Calculated properties

We ran HSE06 on r²SCAN+rVV10 geometries on P42/nmc-phase ZrO2 whose cation sites are 6.25% Sc and whose O sites are 1.56% vacant, the vacancies compensating the dopant (epitaxially strained to the (001) plane of the polar phase at -3% biaxial strain, in its own lowest-energy orientation, single Zr30Sc2O63 SQS) (remark: not checked against measurements) and found that its highest occupied level relative to that of the polar Pca2_1 film, aligned at the anions is -0.11 eV and its CBM relative to the polar Pca21 film's CBM, anion-aligned is 0.48 eV.
When ruthenium diffusing interstitially in titanium aluminum nitride Ti2AlN (space group P6_3/mmc) is calculated with RPBE on r²SCAN geometries (remark: not checked against measurements), the migration barrier within the (001) plane is 0.37 eV, the upper-bound activation energy for migration in three dimensions is 6.84 eV and the transition-state solution energy of Ru, highest saddle, vs. elemental bulk Ru is 1.91 eV.